Relaxed structures from a DFT study of Co substituting for Ti at the coincidence interface of C54 TiSi2(001) with Ta-terminated WC-type TaN(0001)

They can include metastable forms and reference structures, such as a clean host or a free molecule. Learned potentials proposed many of the starting structures, and made any amorphous part.

A slab (CoN57Si84Ta76Ti41, net moment 3.3 μB), relaxed in r2SCAN with the first 59 atoms held:
259
Lattice="11.873 4.1324 0 2.3153 12.3972 0 0 0 34.83" pbc="T T F"
N 11.844 4.145 13.745
N 8.96 4.377 13.738
N 6.085 4.59 13.733
N 10.556 6.762 13.746
N 7.686 6.989 13.722
N 4.837 7.207 13.717
N 1.982 7.398 13.747
N 12.201 9.172 13.735
N 6.466 9.595 13.705
N 3.54 9.807 13.711
N 9.671 14.342 13.713
N 4.454 2.196 13.775
N 1.575 2.393 13.783
N 3.201 4.788 13.755
N 9.325 9.377 13.777
N 10.945 11.767 13.788
N 8.063 11.978 13.762
N 5.159 12.203 13.761
N 12.563 14.166 13.763
Ta 7.452 3.585 15.12
Ta 4.952 8.907 15.101
Ta 4.6 3.892 15.247
Ta 1.677 4.059 15.21
Ta 11.893 5.793 15.221
Ta 8.993 6.063 15.205
Ta 6.201 6.26 15.228
Ta 3.402 6.442 15.21
Ta 10.73 8.451 15.205
Ta 7.803 8.623 15.22
Ta 2.095 9.028 15.248
Ta 12.369 10.837 15.216
Ta 6.556 11.261 15.179
Ta 3.634 11.432 15.209
Ta 11.091 13.462 15.218
Ta 8.157 13.649 15.183
Ta 2.965 1.464 15.34
Ta 9.436 11.041 15.331
Ta 12.641 15.888 15.252
Si 10.111 5.504 17.448
Si 2.297 7.098 17.423
Si 11.968 9.564 17.449
Si 7.32 9.838 17.435
Si 5.025 10.939 17.399
Si 9.688 13.972 17.405
Si 5.088 2.686 17.46
Si 5.08 5.472 17.479
Si 7.348 7.04 17.46
Si 12.4 7.008 17.458
Ti 7.539 4.386 17.619
Ti 4.884 8.118 17.614
Si 2.646 9.87 17.597
Si 12.076 15.005 17.581
Ti 2.792 4.176 17.679
Ti 9.619 8.371 17.657
Ti 11.904 12.332 17.666
Ti 2.766 12.532 17.655
Ti 7.364 12.45 17.655
Si 2.771 1.491 17.88
Si 9.625 11.016 17.877
Ta 2.973 1.469 6.51
Ta 7.47 3.642 6.503
Ta 4.588 3.86 6.506
Ta 1.707 4.078 6.509
Ta 11.966 5.819 6.509
Ta 9.086 6.036 6.503
Ta 6.204 6.253 6.5
Ta 3.323 6.47 6.504
Ta 10.701 8.429 6.508
Ta 7.821 8.647 6.503
Ta 4.939 8.864 6.5
Ta 2.058 9.081 6.504
Ta 12.316 10.82 6.508
Ta 9.436 11.039 6.509
Ta 6.555 11.258 6.505
Ta 3.674 11.475 6.505
Ta 11.05 13.43 6.507
Ta 8.169 13.648 6.508
Ta 12.666 15.823 6.505
N 4.471 2.192 7.983
N 1.591 2.411 7.985
N 11.849 4.152 7.981
N 8.969 4.368 7.977
N 6.086 4.585 7.976
N 3.206 4.802 7.981
N 10.585 6.762 7.981
N 7.704 6.979 7.975
N 4.822 7.195 7.973
N 1.941 7.413 7.979
N 12.2 9.153 7.983
N 9.32 9.373 7.98
N 6.439 9.59 7.975
N 3.556 9.807 7.976
N 10.934 11.763 7.983
N 8.055 11.981 7.981
N 5.172 12.2 7.981
N 12.549 14.155 7.979
N 9.668 14.371 7.98
Ta 2.971 1.469 9.411
Ta 7.468 3.642 9.397
Ta 4.586 3.858 9.404
Ta 1.707 4.077 9.408
Ta 11.964 5.819 9.407
Ta 9.084 6.036 9.399
Ta 6.204 6.253 9.394
Ta 3.322 6.469 9.399
Ta 10.7 8.429 9.405
Ta 7.821 8.647 9.398
Ta 4.939 8.864 9.391
Ta 2.058 9.08 9.4
Ta 12.316 10.82 9.406
Ta 9.436 11.039 9.409
Ta 6.554 11.258 9.401
Ta 3.672 11.475 9.401
Ta 11.05 13.429 9.404
Ta 8.168 13.647 9.404
Ta 12.665 15.823 9.402
N 4.823 7.195 10.845
N 6.442 9.592 10.846
N 3.554 9.808 10.849
N 4.466 2.191 10.867
N 1.59 2.408 10.869
N 11.846 4.152 10.86
N 8.968 4.368 10.852
N 6.084 4.584 10.852
N 3.205 4.799 10.859
N 10.582 6.762 10.859
N 7.703 6.98 10.851
N 1.944 7.412 10.858
N 12.2 9.154 10.862
N 9.322 9.376 10.861
N 10.935 11.761 10.864
N 8.057 11.98 10.861
N 5.171 12.204 10.863
N 12.551 14.155 10.859
N 9.668 14.368 10.854
Ta 2.965 1.468 12.334
Ta 7.467 3.639 12.29
Ta 4.583 3.855 12.313
Ta 1.704 4.075 12.317
Ta 11.957 5.819 12.316
Ta 9.082 6.037 12.303
Ta 6.201 6.252 12.294
Ta 3.327 6.465 12.303
Ta 10.699 8.433 12.312
Ta 7.825 8.654 12.299
Ta 4.942 8.866 12.28
Ta 2.059 9.081 12.307
Ta 12.321 10.821 12.314
Ta 9.443 11.039 12.332
Ta 6.557 11.261 12.303
Ta 3.67 11.477 12.304
Ta 11.054 13.424 12.311
Ta 8.168 13.643 12.307
Ta 12.662 15.821 12.311
Ti 3.791 6.244 19.623
Ti 8.616 6.262 19.619
Si 8.684 3.517 19.702
Si 10.974 4.844 19.715
Si 1.401 4.87 19.699
Si 6.184 4.851 19.693
Si 11.003 7.63 19.681
Si 6.23 7.654 19.7
Si 3.722 8.981 19.703
Ti 6.152 10.376 19.702
Si 13.29 11.794 19.72
Ti 8.565 14.521 19.715
Ti 1.462 2.146 19.805
Si 3.918 3.479 19.786
Si 8.486 9.025 19.778
Ti 10.942 10.353 19.801
Si 3.852 11.779 19.789
Si 8.529 11.79 19.834
Si 6.192 13.107 19.836
Si 10.864 13.119 19.802
Ti 13.298 14.517 19.763
Si 8.54 4.885 21.826
Si 3.859 7.617 21.831
Si 1.456 0.722 21.894
Ti 3.846 2.13 21.924
Si 1.505 3.546 21.911
Si 6.263 3.534 21.869
Si 3.784 4.877 21.858
Ti 1.439 6.248 21.865
Ti 6.198 6.249 21.853
Ti 10.96 6.256 21.858
Si 8.614 7.631 21.854
Si 6.134 8.967 21.863
Si 10.895 8.955 21.908
Ti 3.803 10.354 21.87
Ti 8.552 10.369 21.923
Si 6.2 11.741 21.907
Si 10.942 11.774 21.895
Si 13.276 13.121 21.854
Si 8.512 13.153 21.911
Ti 10.91 14.547 21.873
Si 13.312 15.911 21.855
Si 2.573 11.079 23.946
Si 12.139 13.819 23.946
Si 0.312 1.467 23.973
Si 7.37 2.807 24.024
Ti 5.019 4.195 24.006
Ti 9.786 4.208 23.958
Si 2.673 5.573 24.027
Si 7.431 5.566 23.998
Si 4.967 6.934 23.999
Si 9.723 6.927 24.023
Ti 2.612 8.293 23.96
Ti 7.377 8.305 24.003
Ti 12.136 8.316 24.038
Si 5.025 9.692 24.021
Si 7.328 11.049 24.015
Si 12.087 11.035 23.977
Ti 9.733 12.443 24.02
Ti 4.98 12.454 24.019
Si 7.385 13.848 24.016
Si 2.612 2.808 24.062
Si 9.787 9.692 24.061
Si 2.662 9.726 26.031
Si 12.052 15.174 26.032
Si 5.054 2.792 26.147
Si 9.849 5.522 26.141
Si 5.015 5.583 26.142
Si 7.386 6.916 26.14
Si 12.166 6.899 26.145
Si 2.554 6.983 26.142
Si 7.345 9.709 26.144
Si 12.099 9.732 26.144
Ti 7.355 12.448 26.124
Ti 12.08 12.441 26.062
Ti 2.634 12.459 26.061
Si 2.727 1.425 26.185
Ti 2.649 4.198 26.249
Ti 7.43 4.191 26.215
Ti 4.968 8.31 26.215
Ti 9.751 8.302 26.249
Si 4.911 11.069 26.158
Si 9.667 11.076 26.185
Si 9.802 13.826 26.16
Co 13.293 14.518 27.773
Ti 8.649 6.146 28.232
Ti 3.754 6.356 28.234
Ti 1.457 1.969 28.288
Si 4.022 3.319 28.29
Si 8.867 3.383 28.272
Si 10.993 4.574 28.334
Si 1.255 5.013 28.27
Si 5.999 4.962 28.287
Si 6.401 7.53 28.286
Si 11.17 7.545 28.273
Si 3.529 9.118 28.27
Si 8.373 9.17 28.287
Ti 6.042 10.371 28.27
Ti 10.933 10.532 28.286
Si 3.537 11.599 28.329
Si 13.277 12.055 28.336
Si 11.181 13.3 28.331
Ti 8.671 14.518 28.271
Si 8.439 11.808 28.355
Si 6.266 13.082 28.355

A slab (CoN57Si84Ta76Ti41, net moment 1.1 μB), relaxed in r2SCAN with the first 59 atoms held:
259
Lattice="11.873 4.1324 0 2.3153 12.3972 0 0 0 34.83" pbc="T T F"
N 11.844 4.145 13.745
N 8.96 4.377 13.738
N 6.085 4.59 13.733
N 10.556 6.762 13.746
N 7.686 6.989 13.722
N 4.837 7.207 13.717
N 1.982 7.398 13.747
N 12.201 9.172 13.735
N 6.466 9.595 13.705
N 3.54 9.807 13.711
N 9.671 14.342 13.713
N 4.454 2.196 13.775
N 1.575 2.393 13.783
N 3.201 4.788 13.755
N 9.325 9.377 13.777
N 10.945 11.767 13.788
N 8.063 11.978 13.762
N 5.159 12.203 13.761
N 12.563 14.166 13.763
Ta 7.452 3.585 15.12
Ta 4.952 8.907 15.101
Ta 4.6 3.892 15.247
Ta 1.677 4.059 15.21
Ta 11.893 5.793 15.221
Ta 8.993 6.063 15.205
Ta 6.201 6.26 15.228
Ta 3.402 6.442 15.21
Ta 10.73 8.451 15.205
Ta 7.803 8.623 15.22
Ta 2.095 9.028 15.248
Ta 12.369 10.837 15.216
Ta 6.556 11.261 15.179
Ta 3.634 11.432 15.209
Ta 11.091 13.462 15.218
Ta 8.157 13.649 15.183
Ta 2.965 1.464 15.34
Ta 9.436 11.041 15.331
Ta 12.641 15.888 15.252
Si 10.111 5.504 17.448
Si 2.297 7.098 17.423
Si 11.968 9.564 17.449
Si 7.32 9.838 17.435
Si 5.025 10.939 17.399
Si 9.688 13.972 17.405
Si 5.088 2.686 17.46
Si 5.08 5.472 17.479
Si 7.348 7.04 17.46
Si 12.4 7.008 17.458
Ti 7.539 4.386 17.619
Ti 4.884 8.118 17.614
Si 2.646 9.87 17.597
Si 12.076 15.005 17.581
Ti 2.792 4.176 17.679
Ti 9.619 8.371 17.657
Ti 11.904 12.332 17.666
Ti 2.766 12.532 17.655
Ti 7.364 12.45 17.655
Si 2.771 1.491 17.88
Si 9.625 11.016 17.877
Ta 2.973 1.469 6.51
Ta 7.47 3.642 6.503
Ta 4.588 3.86 6.506
Ta 1.707 4.078 6.51
Ta 11.966 5.819 6.509
Ta 9.086 6.036 6.504
Ta 6.204 6.253 6.5
Ta 3.323 6.47 6.504
Ta 10.701 8.429 6.508
Ta 7.821 8.647 6.503
Ta 4.939 8.864 6.5
Ta 2.058 9.081 6.504
Ta 12.316 10.82 6.508
Ta 9.436 11.039 6.509
Ta 6.555 11.258 6.505
Ta 3.674 11.475 6.505
Ta 11.05 13.43 6.507
Ta 8.169 13.648 6.508
Ta 12.666 15.823 6.505
N 4.471 2.192 7.983
N 1.591 2.411 7.985
N 11.849 4.152 7.981
N 8.969 4.368 7.977
N 6.086 4.585 7.976
N 3.206 4.802 7.981
N 10.585 6.762 7.981
N 7.704 6.979 7.975
N 4.822 7.195 7.973
N 1.941 7.413 7.979
N 12.2 9.153 7.983
N 9.32 9.373 7.981
N 6.439 9.59 7.975
N 3.556 9.807 7.976
N 10.934 11.763 7.983
N 8.055 11.981 7.981
N 5.172 12.2 7.981
N 12.549 14.155 7.979
N 9.668 14.371 7.98
Ta 2.971 1.469 9.411
Ta 7.468 3.642 9.397
Ta 4.586 3.858 9.404
Ta 1.706 4.077 9.408
Ta 11.964 5.819 9.407
Ta 9.084 6.036 9.399
Ta 6.204 6.253 9.394
Ta 3.322 6.469 9.399
Ta 10.7 8.429 9.405
Ta 7.821 8.647 9.398
Ta 4.939 8.864 9.391
Ta 2.058 9.08 9.4
Ta 12.316 10.82 9.406
Ta 9.436 11.039 9.409
Ta 6.554 11.258 9.401
Ta 3.672 11.475 9.401
Ta 11.05 13.429 9.404
Ta 8.168 13.647 9.404
Ta 12.665 15.823 9.402
N 4.823 7.195 10.845
N 6.442 9.592 10.846
N 3.554 9.808 10.849
N 4.466 2.191 10.867
N 1.59 2.408 10.869
N 11.846 4.152 10.86
N 8.968 4.368 10.852
N 6.084 4.584 10.852
N 3.205 4.799 10.859
N 10.582 6.762 10.859
N 7.703 6.98 10.851
N 1.944 7.412 10.858
N 12.2 9.154 10.862
N 9.322 9.376 10.861
N 10.935 11.761 10.864
N 8.057 11.98 10.861
N 5.171 12.204 10.863
N 12.551 14.155 10.859
N 9.668 14.368 10.854
Ta 2.965 1.468 12.335
Ta 7.467 3.639 12.29
Ta 4.583 3.855 12.313
Ta 1.704 4.075 12.317
Ta 11.957 5.819 12.316
Ta 9.081 6.037 12.303
Ta 6.2 6.252 12.294
Ta 3.327 6.464 12.304
Ta 10.699 8.433 12.312
Ta 7.825 8.654 12.299
Ta 4.942 8.866 12.28
Ta 2.059 9.081 12.307
Ta 12.321 10.821 12.314
Ta 9.442 11.039 12.332
Ta 6.557 11.261 12.303
Ta 3.67 11.477 12.304
Ta 11.054 13.424 12.311
Ta 8.168 13.643 12.307
Ta 12.662 15.821 12.311
Ti 3.79 6.25 19.612
Ti 8.611 6.252 19.618
Si 8.682 3.506 19.709
Si 6.18 4.845 19.679
Si 10.966 4.836 19.731
Si 1.402 4.875 19.704
Si 11.001 7.621 19.689
Si 6.229 7.657 19.688
Si 3.724 8.989 19.712
Ti 6.151 10.377 19.689
Si 13.296 11.798 19.73
Ti 8.561 14.517 19.699
Ti 1.46 2.143 19.809
Si 3.916 3.479 19.774
Si 8.482 9.02 19.771
Ti 10.942 10.348 19.802
Si 3.852 11.78 19.803
Si 8.524 11.782 19.826
Si 6.192 13.102 19.827
Si 10.862 13.115 19.807
Ti 13.299 14.517 19.788
Si 6.272 3.525 21.831
Si 3.774 4.885 21.826
Si 8.556 4.87 21.833
Ti 6.201 6.243 21.824
Si 3.843 7.62 21.828
Si 8.618 7.622 21.835
Si 6.119 8.971 21.835
Si 1.427 0.72 21.914
Ti 3.836 2.127 21.902
Si 1.491 3.549 21.912
Ti 10.972 6.247 21.887
Ti 1.425 6.254 21.887
Si 10.894 8.951 21.915
Ti 3.773 10.364 21.895
Ti 8.555 10.366 21.912
Si 6.179 11.737 21.886
Si 10.969 11.767 21.903
Si 13.271 13.112 21.897
Si 8.523 13.155 21.88
Ti 10.926 14.534 21.889
Si 13.324 15.912 21.915
Ti 5.025 4.194 23.939
Si 4.972 6.895 23.949
Si 2.593 2.788 24.021
Si 7.373 2.815 23.992
Ti 9.758 4.186 24.012
Si 2.663 5.555 24.01
Si 7.427 5.582 23.974
Si 9.742 6.973 24.011
Ti 2.644 8.31 24.005
Ti 7.368 8.318 23.964
Ti 12.134 8.327 24.046
Si 5.02 9.704 23.979
Si 7.328 11.05 23.977
Ti 9.72 12.42 23.981
Ti 4.98 12.454 24.009
Si 7.38 13.832 23.965
Si 12.135 13.778 24.023
Si 0.292 1.434 24.087
Si 9.803 9.703 24.056
Si 2.555 11.068 24.076
Si 12.086 11.062 24.077
Si 4.942 2.81 26.025
Si 9.65 13.789 26.009
Si 5.099 5.504 26.122
Si 9.699 5.62 26.097
Si 2.624 6.894 26.128
Si 7.294 6.971 26.061
Ti 4.979 8.305 26.076
Si 7.399 9.727 26.112
Si 4.935 11.054 26.128
Ti 7.306 12.434 26.063
Si 12.137 15.128 26.098
Si 2.693 1.402 26.174
Ti 2.648 4.178 26.183
Ti 7.495 4.17 26.174
Si 12.221 6.981 26.154
Si 2.685 9.656 26.178
Si 12.134 9.706 26.244
Si 9.665 11.102 26.209
Ti 0.179 0.071 26.344
Ti 9.75 8.296 26.251
Ti 12.089 12.465 26.291
Co 8.427 14.503 27.757
Si 10.685 14.482 28.013
Si 10.927 6.482 28.073
Si 9.775 4.21 28.225
Ti 3.988 6.183 28.231
Ti 8.227 6.253 28.203
Si 8.339 8.998 28.249
Ti 6.265 10.58 28.245
Ti 1.643 2.228 28.302
Si 4.034 3.392 28.27
Si 6.153 4.47 28.317
Si 1.299 4.865 28.346
Si 1.689 7.413 28.304
Si 3.907 9.007 28.329
Ti 10.805 10.356 28.321
Si 3.924 11.661 28.269
Si 8.645 12.172 28.288
Si 6.344 13.298 28.285
Ti 13.319 14.371 28.307
Si 6.096 7.922 28.382
Si 11.63 12.556 29.114

A slab (N57Si84Ta76Ti42), relaxed in r2SCAN with the first 59 atoms held:
259
Lattice="11.873 4.1324 0 2.3153 12.3972 0 0 0 34.83" pbc="T T F"
N 11.844 4.145 13.745
N 8.96 4.377 13.738
N 6.085 4.59 13.733
N 10.556 6.762 13.746
N 7.686 6.989 13.722
N 4.837 7.207 13.717
N 1.982 7.398 13.747
N 12.201 9.172 13.735
N 6.466 9.595 13.705
N 3.54 9.807 13.711
N 9.671 14.342 13.713
N 4.454 2.196 13.775
N 1.575 2.393 13.783
N 3.201 4.788 13.755
N 9.325 9.377 13.777
N 10.945 11.767 13.788
N 8.063 11.978 13.762
N 5.159 12.203 13.761
N 12.563 14.166 13.763
Ta 7.452 3.585 15.12
Ta 4.952 8.907 15.101
Ta 4.6 3.892 15.247
Ta 1.677 4.059 15.21
Ta 11.893 5.793 15.221
Ta 8.993 6.063 15.205
Ta 6.201 6.26 15.228
Ta 3.402 6.442 15.21
Ta 10.73 8.451 15.205
Ta 7.803 8.623 15.22
Ta 2.095 9.028 15.248
Ta 12.369 10.837 15.216
Ta 6.556 11.261 15.179
Ta 3.634 11.432 15.209
Ta 11.091 13.462 15.218
Ta 8.157 13.649 15.183
Ta 2.965 1.464 15.34
Ta 9.436 11.041 15.331
Ta 12.641 15.888 15.252
Si 10.111 5.504 17.448
Si 2.297 7.098 17.423
Si 11.968 9.564 17.449
Si 7.32 9.838 17.435
Si 5.025 10.939 17.399
Si 9.688 13.972 17.405
Si 5.088 2.686 17.46
Si 5.08 5.472 17.479
Si 7.348 7.04 17.46
Si 12.4 7.008 17.458
Ti 7.539 4.386 17.619
Ti 4.884 8.118 17.614
Si 2.646 9.87 17.597
Si 12.076 15.005 17.581
Ti 2.792 4.176 17.679
Ti 9.619 8.371 17.657
Ti 11.904 12.332 17.666
Ti 2.766 12.532 17.655
Ti 7.364 12.45 17.655
Si 2.771 1.491 17.88
Si 9.625 11.016 17.877
Ta 2.973 1.469 6.51
Ta 7.47 3.642 6.503
Ta 4.588 3.86 6.507
Ta 1.707 4.078 6.51
Ta 11.966 5.819 6.509
Ta 9.086 6.036 6.504
Ta 6.204 6.253 6.501
Ta 3.323 6.47 6.504
Ta 10.701 8.429 6.508
Ta 7.821 8.647 6.503
Ta 4.939 8.864 6.5
Ta 2.058 9.081 6.504
Ta 12.316 10.82 6.508
Ta 9.436 11.039 6.509
Ta 6.555 11.258 6.506
Ta 3.674 11.475 6.506
Ta 11.05 13.43 6.507
Ta 8.169 13.648 6.508
Ta 12.666 15.823 6.506
N 4.471 2.192 7.983
N 1.591 2.411 7.985
N 11.849 4.152 7.981
N 8.969 4.368 7.977
N 6.086 4.585 7.976
N 3.206 4.802 7.981
N 10.585 6.762 7.981
N 7.704 6.979 7.975
N 4.822 7.195 7.974
N 1.941 7.413 7.979
N 12.2 9.153 7.983
N 9.32 9.373 7.981
N 6.439 9.59 7.975
N 3.556 9.807 7.976
N 10.934 11.763 7.983
N 8.055 11.981 7.982
N 5.172 12.2 7.981
N 12.549 14.155 7.979
N 9.668 14.371 7.98
Ta 2.971 1.469 9.411
Ta 7.468 3.642 9.397
Ta 4.586 3.859 9.404
Ta 1.706 4.077 9.408
Ta 11.964 5.819 9.407
Ta 9.084 6.036 9.399
Ta 6.204 6.253 9.395
Ta 3.322 6.469 9.399
Ta 10.7 8.429 9.405
Ta 7.821 8.647 9.398
Ta 4.939 8.864 9.392
Ta 2.058 9.08 9.4
Ta 12.316 10.82 9.406
Ta 9.436 11.039 9.409
Ta 6.554 11.258 9.401
Ta 3.672 11.475 9.401
Ta 11.05 13.429 9.404
Ta 8.168 13.647 9.404
Ta 12.665 15.823 9.402
N 4.823 7.195 10.845
N 6.442 9.592 10.847
N 3.555 9.808 10.849
N 4.466 2.191 10.867
N 1.59 2.409 10.869
N 11.846 4.152 10.86
N 8.968 4.368 10.852
N 6.084 4.584 10.852
N 3.205 4.799 10.859
N 10.582 6.762 10.859
N 7.703 6.98 10.851
N 1.944 7.412 10.858
N 12.2 9.154 10.862
N 9.322 9.376 10.861
N 10.935 11.761 10.864
N 8.057 11.98 10.861
N 5.171 12.204 10.863
N 12.551 14.155 10.859
N 9.668 14.368 10.854
Ta 2.965 1.468 12.334
Ta 7.466 3.639 12.291
Ta 4.583 3.855 12.313
Ta 1.704 4.075 12.317
Ta 11.957 5.819 12.316
Ta 9.082 6.037 12.303
Ta 6.2 6.252 12.294
Ta 3.327 6.464 12.304
Ta 10.699 8.433 12.312
Ta 7.825 8.654 12.299
Ta 4.942 8.866 12.281
Ta 2.059 9.081 12.308
Ta 12.321 10.821 12.314
Ta 9.443 11.039 12.332
Ta 6.557 11.261 12.303
Ta 3.67 11.477 12.304
Ta 11.054 13.424 12.311
Ta 8.168 13.643 12.307
Ta 12.662 15.821 12.311
Ti 3.794 6.252 19.608
Ti 8.611 6.252 19.62
Si 8.684 3.505 19.713
Si 6.181 4.839 19.683
Si 10.967 4.837 19.726
Si 1.407 4.881 19.693
Si 10.997 7.624 19.683
Si 6.231 7.658 19.685
Si 3.729 8.997 19.703
Ti 6.156 10.38 19.69
Si 13.297 11.806 19.724
Ti 8.561 14.517 19.711
Ti 1.458 2.143 19.801
Si 3.916 3.473 19.77
Si 8.489 9.029 19.775
Ti 10.946 10.358 19.803
Si 3.857 11.78 19.794
Si 8.534 11.79 19.834
Si 6.19 13.1 19.828
Si 10.861 13.123 19.814
Ti 13.3 14.521 19.784
Si 3.793 4.881 21.816
Si 8.553 4.868 21.84
Ti 6.211 6.245 21.824
Si 3.844 7.624 21.81
Si 8.617 7.626 21.833
Si 6.13 8.976 21.834
Si 1.437 0.72 21.9
Ti 3.855 2.121 21.903
Si 1.495 3.549 21.886
Si 6.284 3.526 21.857
Ti 10.974 6.249 21.873
Ti 1.421 6.26 21.867
Si 10.894 8.959 21.902
Ti 3.778 10.366 21.883
Ti 8.55 10.373 21.926
Si 6.194 11.738 21.893
Si 10.956 11.778 21.913
Si 13.26 13.122 21.888
Si 8.516 13.153 21.915
Ti 10.92 14.539 21.906
Si 13.319 15.915 21.905
Si 4.983 6.916 23.924
Si 2.603 2.788 23.972
Si 7.373 2.806 24.046
Ti 5.011 4.179 23.963
Ti 9.765 4.187 24.009
Si 2.668 5.575 23.952
Si 7.431 5.572 24.001
Si 9.739 6.964 23.993
Ti 2.645 8.322 23.977
Ti 7.378 8.32 23.964
Ti 12.15 8.327 24.011
Si 5.036 9.723 23.954
Si 9.808 9.693 24.046
Si 7.339 11.085 24.021
Ti 9.735 12.436 24.023
Ti 4.975 12.456 24.004
Si 7.379 13.844 24.023
Si 12.132 13.782 24.025
Si 0.286 1.428 24.06
Si 2.558 11.069 24.052
Si 12.088 11.061 24.07
Ti 4.993 8.319 26.038
Si 2.626 1.442 26.116
Si 4.971 2.864 26.122
Ti 2.652 4.198 26.076
Si 5.083 5.569 26.082
Si 9.698 5.616 26.078
Si 2.616 6.911 26.079
Si 7.303 6.977 26.099
Si 12.221 6.983 26.111
Si 7.402 9.708 26.105
Si 4.925 11.069 26.119
Si 9.602 13.793 26.096
Si 12.15 15.137 26.09
Ti 9.768 8.288 26.221
Si 2.681 9.66 26.154
Si 12.208 9.681 26.207
Si 9.744 11.037 26.201
Ti 7.345 12.441 26.193
Ti 0.17 0.062 26.304
Ti 7.474 4.179 26.257
Ti 12.104 12.462 26.283
Si 10.951 6.461 28.028
Si 10.772 14.433 28.034
Si 9.776 4.195 28.224
Si 6.046 4.78 28.235
Ti 3.951 6.312 28.203
Ti 8.389 6.347 28.229
Si 6.171 7.83 28.237
Si 8.43 9.145 28.227
Ti 6.204 10.467 28.221
Si 5.922 13.102 28.212
Ti 8.253 14.386 28.24
Ti 1.577 2.248 28.276
Si 3.825 3.682 28.278
Si 1.712 7.469 28.265
Si 3.927 8.975 28.271
Ti 10.978 10.227 28.298
Si 3.897 11.659 28.269
Si 8.808 11.73 28.336
Ti 13.353 14.36 28.297
Si 1.601 4.88 28.365
Si 11.653 12.491 29.125
